Simulation summary

harmonic transition-state theory on r2SCAN+rVV10//rev-vdW-DF2 run on dissociation of adsorbed CH₃CH₂OH into CH₃CHOH* and H* on Ir(111) bearing 1.9 hexafluoroacetylacetonate per nm², 1.61 nm² cell, hfac: hexafluoroacetylacetonate (remark: the same calculation in rev-vdW-DF2 missed its lab check on clean surfaces' barriers; the barrier may be too high, as the path starts above the reactants' lowest state; any barrier to entering the layer is left out) finished: log10 of the reaction probability per collision from the gas (300 °C, if the layer doesn't block it) = -0.6
harmonic transition-state theory on optB88-vdW//rev-vdW-DF2 run on the reaction Rh(EtCp)(cod)* → Rh(cod)* + (EtCp)* on Rh(211) precovered with 1.1 (EtCp) per nm², 1.78 nm² cell, cod: 1,5-cyclooctadiene (remark: the same calculation in rev-vdW-DF2 missed its lab check on clean surfaces' barriers; may be too fast, as any rise to the separated fragments isn't counted) finished: log10 of the reaction probability per collision from the gas (300 °C, if the layer doesn't block it) = 0.0
harmonic transition-state theory on r2SCAN+rVV10//rev-vdW-DF2 run on the reaction Ru(chd)(CO)3* → Ru(CO)3* + chd* on Ru(10-15) precovered with 5.9 CO per nm², 1.69 nm² cell, chd: 1,3-cyclohexadiene (remark: the same calculation in rev-vdW-DF2 missed its lab check on clean surfaces' barriers; the barrier may be far too high, as the path may not begin at the reactant's lowest pose; any barrier to entering the layer is left out; may be too fast, as any rise to the separated fragments isn't counted; DFT didn't follow the whole path) finished: log10 of the reaction probability per collision from the gas (300 °C, if the layer doesn't block it) = 0.0
harmonic transition-state theory on r2SCAN+rVV10//rev-vdW-DF2 run on reaction Mo((CH3)3CN)2Cl2* → Mo(CH3C(CH2)(CH3)N)((CH3)3CN)Cl2* + H* on Mo(110) precovered with 3.4 C2H5 per nm², cell cross-section 1.75 nm^2 (remark: the same calculation in rev-vdW-DF2 missed its lab check on clean surfaces' barriers; may be too fast, as any rise to the separated fragments isn't counted) finished: log10 of the reaction probability per collision from the gas (300 °C, if the layer doesn't block it) = 0.0
harmonic transition-state theory on optB88-vdW//rev-vdW-DF2 run on reaction Al(CH3)3* → Al(CH3)2* + CH3* on Al-terminated γ-TiAl(110) precovered with 17.5 Al per nm², cell cross-section 1.37 nm^2 (remark: the same calculation in rev-vdW-DF2 missed its lab check on clean surfaces' barriers) finished: log10 of the reaction probability per collision from the gas (300 °C) = 0.0
harmonic transition-state theory on r2SCAN+rVV10//rev-vdW-DF2 run on the reaction AlI3* → AlI2* + I* on Al/Ni-terminated NiAl(110) precovered with 7.5 Cl per nm², 0.94 nm² cell (remark: the same calculation in rev-vdW-DF2 missed its lab check on clean surfaces' barriers; the saddle has no imaginary mode on a rigid slab; any barrier to entering the layer is left out; may be too fast, as any rise to the separated fragments isn't counted) finished: log10 of the reaction probability per collision from the gas (300 °C, if the layer doesn't block it) = 0.0
harmonic transition-state theory on optB88-vdW//rev-vdW-DF2 run on CoH(PF₃)₄(a) → Co(PF₃)₄(a) + H(a) on Si-terminated CoSi₂(111) predosed to a coverage of 6.1 Co atoms/nm², cell cross-section 1.49 nm^2 (remark: the same calculation in rev-vdW-DF2 missed its lab check on clean surfaces' barriers; the barrier may be far too high, as the path may not begin at the reactant's lowest pose; the program warned about an electronic state; only an estimate, as no saddle converged; may be too fast, as any rise to the separated fragments isn't counted) finished: log10 of the reaction probability per collision from the gas (300 °C) = -0.1
harmonic transition-state theory on r2SCAN+rVV10//rev-vdW-DF2 run on AlI₃(a) → AlI₂(a) + I(a) on Al-terminated Al₃Ti(110) predosed to a coverage of 17.9 Ti atoms/nm², cell cross-section 1.4 nm^2 (remark: the same calculation in rev-vdW-DF2 missed its lab check on clean surfaces' barriers; the surface itself rearranges; the program warned about an electronic state; the saddle is mainly another motion than the bond's breaking; may be too fast, as any rise to the separated fragments isn't counted; further bonds break past the saddle) finished: log10 of the reaction probability per collision from the gas (300 °C) = 0.0
harmonic transition-state theory on rev-vdW-DF2 run on H loss from Si₃H₈* to give SiH₃SiHSiH₃* and H* on the Si-terminated (112) facet of tetragonal-phase MoSi₂ already carrying 8.1 Cl adatoms per nm², cell cross-section 1.24 nm^2 (remark: this method missed its lab check on clean surfaces' barriers; the layer has a lower arrangement that the search missed; the surface itself rearranges; the layer rearranges into a higher form than its reference, and a lower one may exist; may include a further rebuilding of the surface) finished: log10 of the reaction probability per collision from the gas (300 °C, if the layer doesn't block it) = -17.3
harmonic transition-state theory on rev-vdW-DF2 run on Si₃H₈(ads) → SiH₃SiH₂SiH₂(ads) + H(ads) on Me-amd-precovered (1.9 nm⁻²) Ni/Si-terminated NiSi(111), 1.54 nm² cell, Me-amd: N,N'-dimethylacetamidinate (remark: this method missed its lab check on clean surfaces' barriers; the layer rearranges into a higher form than its reference, and a lower one may exist; the search may have missed a lower arrangement of the layer; the saddle is mainly another motion than the bond's breaking; may be too fast, as any rise to the separated fragments isn't counted; a reactant or product has no intact minimum) finished: log10 of the reaction probability per collision from the gas (300 °C, if the layer doesn't block it) = -3.8
harmonic transition-state theory on rev-vdW-DF2 run on Si₂H₆(ads) → SiH₃SiH₂(ads) + H(ads) on Si-terminated NbSi₂(101̄2), CH₃O-precovered at 7.8 nm⁻², cell cross-section 1.53 nm^2 (remark: this method missed its lab check on clean surfaces' barriers; the surface itself rearranges; the barrier may be far too high, as the top wasn't joined to the reactant; no saddle, as the path falls straight to the products) finished: log10 of the reaction probability per collision from the gas (300 °C, if the layer doesn't block it) = -12.8
harmonic transition-state theory on rev-vdW-DF2 run on the reaction SiH3CH3* → CH3* + SiH3* on Si-terminated C54-TiSi2(111) precovered with 8.8 Br per nm², 1.36 nm² cell (remark: this method missed its lab check on clean surfaces' barriers; the layer has a lower arrangement that the search missed; the surface itself rearranges; the search may have missed a lower arrangement of the layer; may include a further rebuilding of the surface; the layer is metastable; only an estimate, as no saddle converged) finished: log10 of the reaction probability per collision from the gas (300 °C, if the layer doesn't block it) = -21.8
harmonic transition-state theory on r2SCAN+rVV10//rev-vdW-DF2 run on the reaction Ta(CH3)3Cl2* → Ta(CH2)(CH3)2Cl2* + H* on Si-terminated TaSi2(10-12) precovered with 7.9 Cl per nm², 1.53 nm² cell (remark: the same calculation in rev-vdW-DF2 missed its lab check on clean surfaces' barriers; the surface itself rearranges; counts from the reactant's rearranged layer; the top may be too high, as its layer is in a higher form than the reactant's; may include a further rebuilding of the surface; may be too fast, as any rise to the separated fragments isn't counted) finished: log10 of the reaction probability per collision from the gas (300 °C, if the layer doesn't block it) = -22.3
harmonic transition-state theory on RPBE//rev-vdW-DF2 run on Cl loss from WOCl₄* to give WOCl₃* and Cl* on the Si-terminated (112) facet of tetragonal-phase WSi₂ already carrying 18.5 W adatoms per nm², cell cross-section 1.24 nm^2 (remark: the layer is metastable; may be too fast, as any rise to the separated fragments isn't counted; further bonds break past the saddle) finished: log10 of the reaction probability per collision from the gas (300 °C) = 0.0
harmonic transition-state theory on RPBE//rev-vdW-DF2 run on the reaction Al(C2H5)3* → Al(C2H5)2* + C2H5* on Al-terminated θ-CuAl2(001) precovered with 2.2 hfac per nm², 1.83 nm² cell, hfac: hexafluoroacetylacetonate (remark: the barrier may be too high, as the path starts above the reactants' lowest state; the surface itself rearranges; counts from the reactant's rearranged layer; the top may be too high, as its layer is in a higher form than the reactant's; the search may have missed a lower arrangement of the layer; any barrier to entering the layer is left out; only an estimate, as no saddle converged; may be too fast, as any rise to the separated fragments isn't counted) finished: log10 of the reaction probability per collision from the gas (300 °C, if the layer doesn't block it) = -15.5